Calculations on a (110)-oriented film of Ga1 Y3 Zn2 (about 8 Å thick) with HSEsol yield a DOS within ~0.2 eV of EF of 0.559 states/eV per atom. Calculations on a (110)-oriented film of Mo1 Pd1 V2 (about 11 Å thick, with Ni for the outermost Pd) with DFT (PBEsol) yield a DOS within ~0.2 eV of EF of 1.112 states/eV per atom. With r2SCAN+D3(BJ), we obtain for an isolated sheet of Ni1 Se1 in R-3m, no. 166 (3 layers) a DOS within ~0.2 eV of EF of 0.744 states/eV per atom. With HSE06 hybrid DFT, we obtain for a (100) slab of Al1 O4 Sr2 in I4/mmm, no. 139 (9.4 Å film) a DOS within ~0.2 eV of EF of 0.571 states/eV per atom. With HLE17, we obtain for a (10-10) slab of Al5 Ga1 in P-3m1, no. 164 (7.4 Å film) a DOS within ~0.2 eV of EF of 0.431 states/eV per atom. With HSE06 hybrid DFT, we obtain for a (10-10)-oriented film of C2 Mo1 V1 (about 10 Å thick) a DOS within ~0.2 eV of EF of 0.411 states/eV per atom. Calculations on Ba3As in R-3m with HSE12s yield a DOS within ~0.2 eV of EF of 0.898 states/eV per atom and an average vF of 2.385 10⁵ m/s. With SG4, we obtain for the (010) surface of Sc3SiTe2 in C2/m (6.0 Å film) a DOS within ~0.2 eV of EF of 0.632 states/eV per atom.